DFT results

With DD-PBE0 on HSE06 geometries, we obtain for F substituting for O next to Sr substituting for La in hexagonal La2O3 (P-3m1) (charge +1, spin 1/2, on the O site with 6 La at a mean 2.73 Å, about C1 symmetry, nucleus: La with 7 O at 2.31 to 2.83 Å, 2.83 Å from the atom with the most spin) (remark: a lower, rearranged state exists) a Voronoi spin population of the atom of -0.002 electrons.
With PBEsol on HSE06 geometries, we obtain for Al substituting for Y next to the H interstitial in C-type Y2O3 (charge +2, spin 1/2, on the Y site with 6 O at a mean 2.28 Å, about C1 symmetry, nucleus: Y with 6 O at 2.23 to 2.37 Å, 2.25 Å from the atom with the most spin) a Voronoi spin population of the atom of -0.011 electrons.
With r²SCAN on HSE06 geometries, we obtain for Y substituting for Zr next to Y substituting for Zr in ZrSiO4 (I41/amd) (charge -1, spin 1/2, about Cs symmetry, nucleus: Y with 8 O at 2.17 to 2.39 Å, part of the defect, 2.34 Å from the atom with the most spin) a Voronoi spin population of the atom of -0.005 electrons.
With DD-PBE0 on HSE06 geometries, we obtain for La substituting for Hf next to Sn substituting for Hf in monoclinic HfO2 (charge 0, spin 1/2, about C1 symmetry, nucleus: Hf with 7 O at 2.03 to 2.21 Å, 2.18 Å from the atom with the most spin) a Voronoi spin population of the atom of -0.006 electrons.
With r²SCAN on HSE06 geometries, we obtain for an As-on-Ga antisite defect next to a Ga-on-As antisite defect in ZB GaAs (charge +1, spin 1/2, about Cs symmetry, nucleus: Ga with 3 As at 2.43 to 2.48 Å and 1 Ga at 2.49 Å, 2.49 Å from the atom with the most spin, mean of 2 alike) (remark: probably depends on the cell's size; sensitive to the k-mesh) a Voronoi spin population of the atom of 0.109 electrons.
Calculations on B on Si's site next to Ti on Hf's site in HfSiO4 (I41/amd) (charge 0, spin 1/2, about Cs symmetry, nucleus: Si with 4 O at 1.62 to 1.64 Å, 3.14 Å from the atom with the most spin) with r²SCAN on HSE06 geometries (remark: a lower, rearranged state exists) yield a Voronoi spin population of the atom of -0.001 electrons.
Calculations on a Pt substitutional next to a Sn substitutional in diamond cubic Si (charge -1, spin 1/2, about C1 symmetry, nucleus: Si with 4 Si at 2.36 Å, 5.9 Å from the atom with the most spin, mean of 2 alike) with DD-PBE0 on HSE06 geometries (remark: sensitive to the k-mesh) yield a Voronoi spin population of the atom of 0.032 electrons.
With HSE06 hybrid DFT, we obtain for F substituting for O next to W substituting for Hf in ZrHfO4 (Pc) (polar orthorhombic phase, Hf and Zr in alternate (001) planes, charge +1, spin 1, on the O site with 2 Hf and 1 Zr at a mean 2.11 Å, about C1 symmetry, nucleus: F with 1 W at 2.14 Å, 1 Hf at 2.29 Å and 1 Zr at 2.31 Å, part of the defect, 2.14 Å from the atom with the most spin) a Voronoi spin population of the atom of 0.056 electrons and a p-projected spin magnetization within the atom's PAW sphere of 0.007 electrons.
With HSE06 hybrid DFT, we obtain for Ni substituting for Si in zinc-blende SiGe (an ordered alloy, charge -2, spin 1, about C3v symmetry, nucleus: Ge with 1 Ni at 2.33 Å and 3 Si at 2.37 Å, 2.33 Å from the atom with the most spin) a Voronoi spin population of the atom of 0.000 electrons, a spin-up minus spin-down s occupation in the atom's PAW sphere of -0.004 electrons, a p-projected spin magnetization within the atom's PAW sphere of -0.011 electrons and a d-orbital spin population in the atom's PAW sphere of 0.007 electrons.
Calculations on Cl on C's site next to P on Si's site in 4H-SiC (P63mc) (4H polytype, charge -1, spin 1/2, on the hexagonal site of C and the quasi-cubic site of Si, about C1 symmetry, nucleus: Si with 4 C at 1.88 to 1.90 Å, 2.67 Å from the atom with the most spin) with HSE06 hybrid DFT yield a Voronoi spin population of the atom of 0.065 electrons, a p-projected spin magnetization within the atom's PAW sphere of 0.003 electrons and a d-orbital spin population in the atom's PAW sphere of 0.016 electrons.
Calculations on Pd substituting for Ti in rutile TiO2 (P42/mnm) (charge +1, spin 1/2, about C1 symmetry, nucleus: Ti with 6 O at 1.80 to 2.16 Å, 2.16 Å from the atom with the most spin) with r²SCAN on HSE06 geometries (remark: a lower, rearranged state exists) yield a Voronoi spin population of the atom of -0.015 electrons.
Calculations on a Hg substitutional in cubic diamond (C) (charge 0, spin 1, about C2v symmetry, nucleus: Hg with 4 C at 1.91 to 1.96 Å, part of the defect, 1.96 Å from the atom with the most spin) with HSE06 hybrid DFT yield a Voronoi spin population of the atom of 0.285 electrons, a spin-up minus spin-down s occupation in the atom's PAW sphere of -0.018 electrons, a p-projected spin magnetization within the atom's PAW sphere of 0.269 electrons and a d-orbital spin population in the atom's PAW sphere of 0.152 electrons.